First-principles data

* Hf4ZnGa(1 0 1) surface (P4/mcc), t_film = 8.1 Å: HSE03 calculated band gap 0.0 eV
* HfZrW2C4 (C2/m): DFT-HSE06 calculated band gap 0.0 eV